Formula & Case & Method & Remark & Initial-state chemical shift of the O 1s binding energy from its mean in the defect-free film [eV] & Initial-state oxygen 1s core-electron binding energy minus that of the same atom without the defect [eV] \\
\hline
amorphous Ga-Zn mixed oxide with a molar Ga-to-Zn ratio of 2:1 & O atom (bonded to 2 Ga and 1 Zn; 3.71 Å from the defect) at interstitial H (charge +1; as a hydroxyl; nearest metals Ga at 2.4 Å, Zn at 2.5 Å, Zn at 2.6 Å, Ga at 2.8 Å and Ga at 3.1 Å) & r2SCAN & not checked against measurements; a learned potential made the glass; without the cell's charged background, about 0.2 eV higher per unit of positive charge; with the core hole its sign may differ & 0.25 & 0.39 \\
amorphous In-Ga-Zn oxide (In:Ga:Zn = 3:1:1) & O atom (bonded to 1 In and 3 Ga; 2.90 Å from the defect) at interstitial H (charge +1; as a hydroxyl; nearest metals Ga at 2.4 Å, In at 2.6 Å, Ga at 2.6 Å, In at 2.9 Å and In at 2.9 Å) & r2SCAN & not checked against measurements; a learned potential made the glass; without the cell's charged background, about 0.2 eV higher per unit of positive charge; with the core hole its sign may differ & 0.03 & 0.17 \\
amorphous 2:1:3 indium-gallium-zinc oxide & O atom (bonded to 1 In, 1 Ga and 1 Zn; 2.98 Å from the defect) (the higher in shift of 2 such) at an O vacancy (charge 0; the missing O was bonded to 3 In and 1 Zn; nearest metals Zn at 1.9 Å, In at 1.9 Å, In at 2.1 Å, In at 2.3 Å and Ga at 3.3 Å) & r2SCAN & not checked against measurements; a learned potential made the glass; with the core hole its sign may differ & 0.05 & -0.02 \\
amorphous In-Ga mixed oxide with a molar In-to-Ga ratio of 1:5 & O atom (bonded to 3 Ga; 2.50 Å from the defect) at an O vacancy (charge 0; the missing O was bonded to 4 Ga; nearest metals Ga at 1.9 Å, Ga at 1.9 Å, Ga at 2.4 Å, Ga at 2.8 Å and Ga at 3.1 Å) & r2SCAN & not checked against measurements; a learned potential made the glass; includes a lasting rearrangement of the glass; with the core hole its sign may differ & 0.24 & 0.11 \\
amorphous 10:1:1 indium-gallium-zinc oxide & O atom (bonded to 3 In and 1 Ga; to 4 In without the defect; 1.72 Å from the defect) at an O vacancy (charge +2; the missing O was bonded to 2 In and 1 Ga; nearest metals Ga at 1.3 Å, In at 2.4 Å, In at 2.5 Å, Zn at 2.9 Å and In at 3.3 Å) & r2SCAN & not checked against measurements; a learned potential made the glass; includes a lasting rearrangement of the glass; without the cell's charged background, about 0.2 eV higher per unit of positive charge; with the core hole its sign may differ & -0.03 & 0.32 \\
amorphous 1:1:2 indium-gallium-zinc oxide & O atom (bonded to 2 Ga and 1 Zn; 3.19 Å from the defect) at an O vacancy (charge +2; the missing O was bonded to 4 Zn; nearest metals Zn at 2.2 Å, Zn at 2.5 Å, Zn at 2.6 Å, Ga at 3.3 Å and Ga at 3.6 Å) & r2SCAN & not checked against measurements; a learned potential made the glass; without the cell's charged background, about 0.2 eV higher per unit of positive charge; with the core hole its sign may differ & 0.34 & 0.19 \\
amorphous InGaZnO$_4$ & O atom (bonded to 1 In, 1 Ga and 2 Zn; 3.96 Å from the defect) at interstitial H (charge -1; as a hydroxyl; nearest metals Ga at 2.6 Å, Ga at 2.7 Å, In at 2.9 Å, Ga at 3.0 Å and Ga at 3.4 Å) & r2SCAN & not checked against measurements; a learned potential made the glass; metals trap two of the electrons, and in HSE06 such forms are almost never as stable as charge +1; includes a lasting rearrangement of the glass; without the cell's charged background, about 0.2 eV higher per unit of positive charge; with the core hole its sign may differ & 0.00 & 0.18 \\
amorphous Ga-Zn mixed oxide with a molar Ga-to-Zn ratio of 1:5 & O atom (bonded to 4 Zn; 3.75 Å from the defect) at an O vacancy (charge 0; the missing O was bonded to 1 Ga and 2 Zn; nearest metals Zn at 1.6 Å, Zn at 1.6 Å, Ga at 2.4 Å, Zn at 2.7 Å and Zn at 2.8 Å) & r2SCAN & not checked against measurements; a learned potential made the glass; with the core hole its sign may differ & -0.32 & -0.03 \\
amorphous In-Ga mixed oxide with a molar In-to-Ga ratio of 3:1 & O atom (bonded to 4 In; 3.79 Å from the defect) at an O vacancy (charge +2; the missing O was bonded to 3 In; nearest metals In at 2.4 Å, In at 2.6 Å, In at 2.8 Å, In at 2.8 Å and Ga at 2.9 Å) & r2SCAN & not checked against measurements; a learned potential made the glass; without the cell's charged background, about 0.2 eV higher per unit of positive charge; with the core hole its sign may differ & -0.49 & 0.06 \\
amorphous Ga-Zn mixed oxide with a molar Ga-to-Zn ratio of 5:1 & O atom (bonded to 3 Ga; 2.65 Å from the defect) at an O vacancy (charge 0; the missing O was bonded to 3 Ga; nearest metals Ga at 1.3 Å, Ga at 1.4 Å, Ga at 3.0 Å, Ga at 3.2 Å and Ga at 3.5 Å) & r2SCAN & not checked against measurements; a learned potential made the glass; includes a lasting rearrangement of the glass; with the core hole its sign may differ & 0.00 & 0.21 \\
amorphous In-Zn mixed oxide with a molar In-to-Zn ratio of 5:1 & O atom (bonded to 4 In; 3.96 Å from the defect) at two interstitial H from a split H2 (charge 0; as one H on metal and a hydroxyl; the metals nearest to either H are In at 1.8 Å, Zn at 2.3 Å, In at 2.6 Å, In at 2.8 Å and In at 3.2 Å) & r2SCAN & not checked against measurements; a learned potential made the glass; with the core hole its sign may differ & 0.21 & 0.04 \\
amorphous 1:2:1 indium-gallium-zinc oxide & O atom (bonded to 3 In; 2.99 Å from the defect) at interstitial H (charge +1; as a hydroxyl; nearest metals Ga at 2.4 Å, Ga at 2.5 Å, Zn at 2.9 Å, In at 3.1 Å and Ga at 3.2 Å) & r2SCAN & not checked against measurements; a learned potential made the glass; without the cell's charged background, about 0.2 eV higher per unit of positive charge; with the core hole its sign may differ & -0.53 & 0.05 \\
amorphous Ga2O3 & O atom (bonded to 3 Ga; 2.90 Å from the defect) at interstitial H (charge -1; as a hydroxyl; nearest metals Ga at 2.5 Å, Ga at 2.5 Å, Ga at 2.7 Å, Ga at 3.2 Å and Ga at 3.2 Å) & r2SCAN & not checked against measurements; a learned potential made the glass; metals trap two of the electrons; without the cell's charged background, about 0.2 eV higher per unit of positive charge; with the core hole its sign may differ & 0.52 & -0.07 \\
amorphous In-Ga mixed oxide with a molar In-to-Ga ratio of 1:2 & O atom (bonded to 3 In and 1 Ga; to 2 In and 1 Ga without the defect; 2.58 Å from the defect) at interstitial H (charge -1; as H on metal; nearest metals Ga at 1.8 Å, In at 2.0 Å, In at 2.1 Å, Ga at 3.0 Å and Ga at 3.6 Å) & r2SCAN & not checked against measurements; a learned potential made the glass; usually not the lowest form at this charge; without the cell's charged background, about 0.2 eV higher per unit of positive charge; with the core hole its sign may differ & 0.45 & 0.21 \\
amorphous In-Ga mixed oxide with a molar In-to-Ga ratio of 2:1 & O atom (bonded to 1 In and 2 Ga; 3.30 Å from the defect) at an O vacancy with one H 2.6 Å away (charge -1; as H on metal; the missing O was bonded to 2 In and 1 Ga; the metals nearest to the vacant site are In at 1.4 Å, In at 1.9 Å, Ga at 2.2 Å, In at 3.4 Å and In at 3.4 Å) & r2SCAN & not checked against measurements; a learned potential made the glass; metals trap two of the electrons, and in HSE06 such forms are almost never as stable as charge +1; without the cell's charged background, about 0.2 eV higher per unit of positive charge; with the core hole its sign may differ & 0.04 & -0.03 \\
amorphous 1:3:2 indium-gallium-zinc oxide & O atom (bonded to 1 In and 2 Ga; 3.69 Å from the defect) at interstitial H (charge +1; as a hydroxyl; nearest metals Ga at 2.4 Å, Zn at 2.6 Å, In at 3.0 Å, Ga at 3.1 Å and Zn at 3.3 Å) & r2SCAN & not checked against measurements; a learned potential made the glass; without the cell's charged background, about 0.2 eV higher per unit of positive charge; with the core hole its sign may differ & 0.22 & 0.26 \\
amorphous 5:1:3 indium-gallium-zinc oxide & O atom (neighbours In at 2.14 Å (which has 6 O), In at 2.17 Å (5 O), In at 2.20 Å (6 O), Zn at 2.38 Å (5 O); 2.68 Å from the defect) at interstitial H (charge -1; as H on metal; nearest metals Zn at 1.7 Å, In at 1.9 Å, Zn at 2.6 Å, In at 3.2 Å and In at 3.3 Å) & r2SCAN & not checked against measurements; a learned potential made the glass; usually not the lowest form at this charge; includes a lasting rearrangement of the glass; without the cell's charged background, about 0.2 eV higher per unit of positive charge; with the core hole its sign may differ & -0.54 & -0.45 \\
amorphous In-Ga-Zn oxide (In:Ga:Zn = 3:1:2) & O atom (bonded to 1 Ga and 3 Zn; 3.61 Å from the defect) at an O vacancy (charge +2; the missing O was bonded to 1 In, 1 Ga and 1 Zn; nearest metals Zn at 1.8 Å, Ga at 2.0 Å, In at 2.6 Å, In at 3.3 Å and In at 3.4 Å) & r2SCAN & not checked against measurements; a learned potential made the glass; the structure isn't a minimum in HSE06; without the cell's charged background, about 0.2 eV higher per unit of positive charge; with the core hole its sign may differ & 0.76 & 0.33 \\
amorphous In-Ga-Zn oxide (In:Ga:Zn = 1:1:4) & O atom (bonded to 1 Ga and 2 Zn; 2.98 Å from the defect) at an O vacancy (charge 0; the missing O was bonded to 1 In and 2 Zn; nearest metals Zn at 1.6 Å, Zn at 1.7 Å, In at 1.8 Å, Zn at 2.8 Å and In at 3.0 Å) & r2SCAN & not checked against measurements; a learned potential made the glass; with the core hole its sign may differ & -0.34 & -0.06 \\
amorphous In-Zn mixed oxide with a molar In-to-Zn ratio of 2:1 & O atom (bonded to 4 Zn; 3.12 Å from the defect) at an O vacancy (charge 0; the missing O was bonded to 3 In and 1 Zn; nearest metals In at 1.7 Å, In at 2.2 Å, Zn at 2.3 Å, In at 2.7 Å and Zn at 3.4 Å) & r2SCAN & not checked against measurements; a learned potential made the glass; it may ionize in a larger cell; with the core hole its sign may differ & -0.14 & 0.17 \\
amorphous In-Zn oxide (In:Zn = 1:2) & O atom (bonded to 2 In and 2 Zn; 2.61 Å from the defect) at an O vacancy holding one H (charge -1; as H on metal; the missing O was bonded to 3 In and 1 Zn; nearest metals In at 2.2 Å, In at 2.2 Å, Zn at 2.3 Å, In at 2.3 Å and In at 3.1 Å) & r2SCAN & not checked against measurements; a learned potential made the glass; it may ionize in a larger cell; metals trap two of the electrons, and in HSE06 such forms are almost never as stable as charge +1; without the cell's charged background, about 0.2 eV higher per unit of positive charge; with the core hole its sign may differ & 0.12 & 0.01 \\
amorphous 2:3:1 indium-gallium-zinc oxide & O atom (bonded to 3 In and 1 Ga; 2.79 Å from the defect) at an O vacancy with one H 3.4 Å away (charge -1; as H on metal; the missing O was bonded to 2 In, 1 Ga and 1 Zn; the metals nearest to the vacant site are In at 1.5 Å, In at 1.8 Å, In at 2.6 Å, In at 2.8 Å and Ga at 3.4 Å) & r2SCAN & not checked against measurements; a learned potential made the glass; metals trap two of the electrons, and in HSE06 such forms are almost never as stable as charge +1; without the cell's charged background, about 0.2 eV higher per unit of positive charge; with the core hole its sign may differ & 0.46 & 0.17 \\
amorphous 4:1:1 indium-gallium-zinc oxide & O atom (bonded to 2 In and 1 Ga; 3.92 Å from the defect) at an O vacancy (charge 0; the missing O was bonded to 4 In; nearest metals In at 1.8 Å, In at 2.0 Å, In at 2.4 Å, In at 2.7 Å and In at 3.6 Å) & r2SCAN & not checked against measurements; a learned potential made the glass; it may ionize in a larger cell; with the core hole its sign may differ & -0.20 & 0.04 \\
amorphous 3:2:1 indium-gallium-zinc oxide & O atom (bonded to 3 In and 1 Zn; 3.24 Å from the defect) at an O vacancy holding one H (charge +1; as H on metal; the missing O was bonded to 1 In, 1 Ga and 1 Zn; nearest metals Ga at 1.8 Å, Zn at 1.9 Å, In at 2.3 Å, Ga at 3.2 Å and Ga at 3.5 Å) & r2SCAN & not checked against measurements; a learned potential made the glass; without the cell's charged background, about 0.2 eV higher per unit of positive charge; with the core hole its sign may differ & 0.41 & 0.03 \\
amorphous Ga-Zn oxide (Ga:Zn = 1:1) & O atom (bonded to 2 Ga and 1 Zn; 3.38 Å from the defect) at an O vacancy holding one H (charge -1; as H on metal; the missing O was bonded to 1 Ga and 2 Zn; nearest metals Zn at 1.5 Å, Zn at 2.1 Å, Ga at 2.7 Å, Ga at 2.9 Å and Ga at 3.4 Å) & r2SCAN & not checked against measurements; a learned potential made the glass; metals trap two of the electrons; without the cell's charged background, about 0.2 eV higher per unit of positive charge; with the core hole its sign may differ & 0.07 & 0.00 \\
amorphous 1:4:1 indium-gallium-zinc oxide & O atom (bonded to 3 Ga; to 4 Ga without the defect; 3.37 Å from the defect) at an O vacancy holding one H (charge -1; as H on metal; the missing O was bonded to 2 Ga and 1 Zn; nearest metals Ga at 1.3 Å, Ga at 1.7 Å, Zn at 2.1 Å, Ga at 3.0 Å and Ga at 3.5 Å) & r2SCAN & not checked against measurements; a learned potential made the glass; metals trap two of the electrons, and in HSE06 such forms are almost never as stable as charge +1; without the cell's charged background, about 0.2 eV higher per unit of positive charge; with the core hole its sign may differ & 0.43 & -0.33 \\
amorphous Ga-Zn mixed oxide with a molar Ga-to-Zn ratio of 1:2 & O atom (bonded to 4 Zn; 3.07 Å from the defect) at an O vacancy holding two H (charge 0; as two H on metals; the missing O was bonded to 4 Zn; nearest metals Zn at 1.6 Å, Zn at 1.8 Å, Zn at 2.3 Å, Zn at 2.6 Å and Zn at 3.4 Å) & r2SCAN & not checked against measurements; a learned potential made the glass; with the core hole its sign may differ & 0.50 & -0.31 \\
amorphous In-Zn oxide (In:Zn = 1:1) & O atom (bonded to 2 In and 2 Zn; 3.93 Å from the defect) at interstitial H (charge +1; as a hydroxyl; nearest metals Zn at 2.2 Å, In at 2.6 Å, In at 2.7 Å, In at 2.7 Å and In at 2.9 Å) & r2SCAN & not checked against measurements; a learned potential made the glass; without the cell's charged background, about 0.2 eV higher per unit of positive charge; with the core hole its sign may differ & 0.39 & 0.17 \\
amorphous In-Ga-Zn oxide (In:Ga:Zn = 5:1:6) & O atom (bonded to 1 In and 3 Zn; 2.73 Å from the defect) at an O vacancy (charge +2; the missing O was bonded to 4 Zn; nearest metals Zn at 2.5 Å, Zn at 2.6 Å, Zn at 2.6 Å, Zn at 2.9 Å and Zn at 3.0 Å) & r2SCAN & not checked against measurements; a learned potential made the glass; without the cell's charged background, about 0.2 eV higher per unit of positive charge; with the core hole its sign may differ & -0.05 & 0.21 \\